FeB-type TiSi | DFT (r2SCAN) | λ$_{ep}$⟨(ħω)²⟩ in r²SCAN, including any correction for spin–orbit coupling: 141 meV² | electron-phonon-coupling-weighted log-average phonon energy: 30.0 meV
Ti$_{3}$GaC$_{2}$ MAX phase | DFT (r2SCAN) | λ$_{ep}$⟨(ħω)²⟩ in r²SCAN, including any correction for spin–orbit coupling: 376 meV² | electron-phonon-coupling-weighted log-average phonon energy: 25.7 meV
CrB-type YSi | DFT (r2SCAN) | λ$_{ep}$⟨(ħω)²⟩ in r²SCAN, including any correction for spin–orbit coupling: 181 meV² | electron-phonon-coupling-weighted log-average phonon energy: 22.6 meV
Sc$_{5}$Pd$_{4}$Si$_{6}$ (Immm, orthorhombic) | DFT (r2SCAN) | λ$_{ep}$⟨(ħω)²⟩ in r²SCAN, including any correction for spin–orbit coupling: 161 meV² | Allen-Dynes logarithmic average frequency ω$_{ln}$ (r2SCAN, any SOC correction included): 23.0 meV
BaCoRuP2 (I-4m2) | DFT (r2SCAN) | λ$_{ep}$⟨(ħω)²⟩ in r²SCAN, including any correction for spin–orbit coupling: 167 meV² | Allen-Dynes logarithmic average frequency ω$_{ln}$ (r2SCAN, any SOC correction included): 20.3 meV
BaIn2Ge2 (P-3m1) | DFT (r2SCAN) | λ$_{ep}$⟨(ħω)²⟩ in r²SCAN, including any correction for spin–orbit coupling: 25 meV² | Allen-Dynes logarithmic average frequency ω$_{ln}$ (r2SCAN, any SOC correction included): 9.6 meV
Hf6NiBi2 (P-62m) | Eliashberg theory (on r2SCAN's linear response, with PBEsol's spin-orbit correction) | λ$_{ep}$⟨(ħω)²⟩ in r²SCAN, including any correction for spin–orbit coupling: 75 meV² | Allen-Dynes logarithmic average frequency ω$_{ln}$ (r2SCAN, any SOC correction included): 11.3 meV
MnP-type PdGe (Pnma) | DFT (r2SCAN) | λ$_{ep}$⟨(ħω)²⟩ in r²SCAN, including any correction for spin–orbit coupling: 75 meV² | electron-phonon-coupling-weighted log-average phonon energy: 13.1 meV
CaCu$_{10}$Zn$_{2}$ (Fmmm, orthorhombic) | DFT (r2SCAN) | λ$_{ep}$⟨(ħω)²⟩ in r²SCAN, including any correction for spin–orbit coupling: 76 meV² | Allen-Dynes logarithmic average frequency ω$_{ln}$ (r2SCAN, any SOC correction included): 14.0 meV | μ₀H_c(0 K): 0 mT
LaThN$_{2}$ (R$\bar{3}$m, rhombohedral) | Eliashberg theory (on r2SCAN's linear response, with PBEsol's spin-orbit correction) | λ$_{ep}$⟨(ħω)²⟩ in r²SCAN, including any correction for spin–orbit coupling: 443 meV² | Allen-Dynes logarithmic average frequency ω$_{ln}$ (r2SCAN, any SOC correction included): 24.9 meV
Ti5Si3 (P63/mcm) | DFT (r2SCAN) | λ$_{ep}$⟨(ħω)²⟩ in r²SCAN, including any correction for spin–orbit coupling: 199 meV² | Allen-Dynes logarithmic average frequency ω$_{ln}$ (r2SCAN, any SOC correction included): 24.0 meV
CrB-type SrSi (Cmcm, orthorhombic) | DFT (r2SCAN) | λ$_{ep}$⟨(ħω)²⟩ in r²SCAN, including any correction for spin–orbit coupling: 103 meV² | Allen-Dynes logarithmic average frequency ω$_{ln}$ (r2SCAN, any SOC correction included): 19.5 meV
La$_{3}$N$_{2}$S (P$\bar{3}$m1, trigonal) | DFT (r2SCAN) | λ$_{ep}$⟨(ħω)²⟩ in r²SCAN, including any correction for spin–orbit coupling: 217 meV² | electron-phonon-coupling-weighted log-average phonon energy: 21.0 meV
Mo3Si4 (I4/mmm) | DFT (r2SCAN) | λ$_{ep}$⟨(ħω)²⟩ in r²SCAN, including any correction for spin–orbit coupling: 175 meV² | Allen-Dynes logarithmic average frequency ω$_{ln}$ (r2SCAN, any SOC correction included): 27.0 meV
Y$_{2}$HfN$_{3}$ (Immm, orthorhombic) | Eliashberg theory (on r2SCAN's linear response, with PBEsol's spin-orbit correction) | λ$_{ep}$⟨(ħω)²⟩ in r²SCAN, including any correction for spin–orbit coupling: 727 meV² | Allen-Dynes logarithmic average frequency ω$_{ln}$ (r2SCAN, any SOC correction included): 32.7 meV
ThCr2Si2-type ScCo$_{2}$Si$_{2}$ | DFT (r2SCAN) | λ$_{ep}$⟨(ħω)²⟩ in r²SCAN, including any correction for spin–orbit coupling: 210 meV² | electron-phonon-coupling-weighted log-average phonon energy: 26.9 meV